First-principles data

Q: What does r2SCAN+D3(BJ) give for AsFCl2 in No. 8 (remark: doubtful: it relaxed to a cell whose proportions differ from the given one's by over 8%)?
A: The direction-averaged hole mass m_h (harmonic mean) is 1.560 m₀, the Hill-averaged shear modulus G_H is 4.00 GPa, the Young's modulus (Voigt–Reuss–Hill average) is 10.40 GPa and the Poisson's ratio (Voigt–Reuss–Hill average) is 0.300.

Q: What does vdW-DF2 give for TlH2N in No. 11 (under biaxial strain of +1.5% in the (001) plane, other dimensions fixed) (remark: doubtful: a control may not isolate what it is meant to, or may not be quite as described)?
A: The direction-averaged hole mass m_h (harmonic mean) is 0.858 m₀.

Q: What does GGA-PBEsol give for CsBr3 in No. 166?
A: The direction-averaged hole mass m_h (harmonic mean) is 1.709 m₀.

Task: estimate the LDA result for MgAg2SnS4 in No. 111.
Answer: direction-averaged hole mass m_h (harmonic mean) 0.265 m₀

Task: estimate the LDA result for KSrSb in No. 129 (remark: doubtful).
Answer: direction-averaged hole mass m_h (harmonic mean) 1.188 m₀

Q: What does rev-vdW-DF2 give for I2Br in No. 5 (uniaxial [100] strain of +0.5%)?
A: The direction-averaged hole mass m_h (harmonic mean) is 0.795 m₀, the E_strained − E_unstrained is -0.005 meV atom⁻¹ and the uniaxial stress (+ tensile, − compressive) is 0.045 GPa.

Task: estimate the r²SCAN result for CaC4O4 in I41/amd (+0.8% uniaxial strain along [100]) (remark: doubtful).
Answer: direction-averaged hole mass m_h (harmonic mean) 3.143 m₀

Q: What does HSE give for Na2AgAuTe2 in No. 40?
A: The direction-averaged hole mass m_h (harmonic mean) is 0.086 m₀.

Q: What does vdW-DF give for AuZnI3 in C2/m (remark: doubtful)?
A: The direction-averaged hole mass m_h (harmonic mean) is 1.001 m₀.

Task: estimate the N12 result for C4H5IN2O in No. 2 (-4.5% biaxial strain parallel to (010)).
Answer: direction-averaged hole mass m_h (harmonic mean) 2.877 m₀

Task: estimate the r²SCAN result for K2HgSiTe4 in No. 121 (uniaxial [001] strain of -0.75%) (remark: doubtful).
Answer: direction-averaged hole mass m_h (harmonic mean) 0.750 m₀

Q: What does optB86b-vdW give for LaCrH6 in No. 166 (remark: not the ground state)?
A: The direction-averaged hole mass m_h (harmonic mean) is 0.337 m₀ and the largest on-site spin moment is 2.720 μB.

Q: What does AM05 give for Cd6S2SeTe3 in No. 8?
A: The direction-averaged hole mass m_h (harmonic mean) is 0.166 m₀.

Task: estimate the rev-vdW-DF2 result for ScPS4 in No. 2 (-0.75% biaxial strain parallel to (001)).
Answer: direction-averaged hole mass m_h (harmonic mean) 1.217 m₀, E_strained − E_unstrained 0.721 meV atom⁻¹ and average in-plane stress (tensile positive) -0.612 GPa

Q: What does MGGAC give for GeTi4C4Sn in No. 82 (remark: doubtful)?
A: The direction-averaged hole mass m_h (harmonic mean) is 0.860 m₀.

Task: estimate the GGA-PBEsol result for InF3 in No. 167 (-3% biaxial strain parallel to (0001)) (remark: doubtful).
Answer: direction-averaged hole mass m_h (harmonic mean) 3.068 m₀

Task: estimate the r²SCAN result for CsMg3CdAs3 in No. 25.
Answer: direction-averaged hole mass m_h (harmonic mean) 1.240 m₀, Hill-averaged shear modulus G_H 19.47 GPa, Young's modulus (Voigt–Reuss–Hill average) 48.08 GPa, Poisson's ratio (Voigt–Reuss–Hill average) 0.234 and polycrystalline P-wave velocity 3.683 km s⁻¹

Task: estimate the GGA-PBEsol result for Ga2S2Te in No. 109 (-2% biaxial strain parallel to (110)).
Answer: direction-averaged hole mass m_h (harmonic mean) 0.457 m₀, E_strained − E_unstrained 3.932 meV atom⁻¹ and average in-plane stress (tensile positive) -1.166 GPa

Q: What does TASK give for InAl4PSb4 in No. 82 (at p = 1 GPa)?
A: The direction-averaged hole mass m_h (harmonic mean) is 0.276 m₀.

Task: estimate the r²SCAN result for K2InBiCl6 in No. 146.
Answer: direction-averaged hole mass m_h (harmonic mean) 0.487 m₀

Q: What does MVS give for anticotunnite Li2O (remark: doubtful)?
A: The direction-averaged hole mass m_h (harmonic mean) is 1.578 m₀.

Q: What does GGA-PBEsol give for Pb3ZnSSe3 in No. 38 (remark: doubtful: the gap is so narrow that the bands may be inverted)?
A: The direction-averaged hole mass m_h (harmonic mean) is 0.188 m₀.

Task: estimate the LDA result for Sc2CF2 in R-3m (+1.5% shear strain between [11-20] and [0001]) (remark: doubtful).
Answer: direction-averaged hole mass m_h (harmonic mean) 1.022 m₀

Task: estimate the HSE06+D3 result for GeBr3 in No. 148 (same cell size and shape as GeI3) (remark: doubtful).
Answer: direction-averaged hole mass m_h (harmonic mean) 2.401 m₀

Q: What does rVV10 give for YBrClI in No. 2 (uniaxial [010] strain of +0.5%)?
A: The direction-averaged hole mass m_h (harmonic mean) is 3.679 m₀, the E_strained − E_unstrained is 0.124 meV atom⁻¹ and the uniaxial stress (+ tensile, − compressive) is 0.251 GPa.

Task: estimate the r²SCAN result for Sr4MgSe5 in No. 139 (same cell size and shape as Sr4MgS5).
Answer: direction-averaged hole mass m_h (harmonic mean) 0.479 m₀

Task: estimate the PBEsol+D3 result for CdHgZn3Se5 in No. 44 (+2% biaxial strain parallel to (001)).
Answer: direction-averaged hole mass m_h (harmonic mean) 0.151 m₀

Q: What does optB86b-vdW give for Sn4AtI7 in No. 8?
A: The direction-averaged hole mass m_h (harmonic mean) is 0.826 m₀.

Task: estimate the PBEsol+D3(BJ) result for C22H10Cl4N2 in P-1 (remark: doubtful).
Answer: direction-averaged hole mass m_h (harmonic mean) 3.047 m₀

Task: estimate the LDA result for SiC in No. 156.
Answer: direction-averaged hole mass m_h (harmonic mean) 0.597 m₀
In experiments on SiC (4H, P63mc), the hole mass is 1 m_e (300 K).

Q: What does HSE06+D3 give for C4Cl3CoO4Pb in R3 (remark: doubtful)?
A: The direction-averaged hole mass m_h (harmonic mean) is 4.418 m₀.

Q: What does r²SCAN give for Ga3Al2P4Sb in No. 44 (under biaxial strain of +4.5% in the (001) plane, other dimensions fixed)?
A: The direction-averaged hole mass m_h (harmonic mean) is 0.240 m₀, the E_strained − E_unstrained is 45.49 meV atom⁻¹ and the average in-plane stress (tensile positive) is 6.777 GPa.